DFT results

Cl on C's site next to interstitial F in 4H-SiC (P63mc) (4H polytype, charge +1, spin 1/2, on the hexagonal site of C, about C1 symmetry, nucleus: Cl with 4 Si at 2.06 to 2.55 Å and 1 F at 2.18 Å, part of the defect, 2.55 Å from the atom with the most spin) was studied in PBEsol on HSE06 geometries (remark: the isotropic part lacks core polarization; in a test radical the isotropic part was over 25% off the all-electron value), where its ³⁵Cl isotropic HFCC equals 77.5 MHz and its ³⁵Cl dipolar hyperfine constant T (A∥ = a_iso + 2T) equals 2.47 MHz.